DFT results

compound & case & theory & remark & effective Hubbard correlation energy U of the defect at charge -1 [eV] & effective Hubbard correlation energy U of the defect at charge -2 [eV] & effective Hubbard correlation energy U of the defect at charge -3 [eV] \\
\hline
Ge-site vacancy close to the SiO₂/Si₀.₂₅Ge₀.₇₅(001) interface with relaxed Si₀.₂₅Ge₀.₇₅ & in the Si₀.₂₅Ge₀.₇₅, 4.7 Å away from interface 2, site bonded to 3 germanium and 1 silicon atoms & r²SCAN & one site in one model; includes a wider rearrangement of the stack; not converged with the cell's size; a broken-symmetry spin state; the same calculation in HSE06 missed its lab check & 0.39 & 0.26 & 0.27 \\